| Compound | Space group | Theory | Theoretical band gap [eV] |
|---|---|---|---|
| Ta2FeNi9 intermetallic | No. 123 | r²SCAN | 0.00 |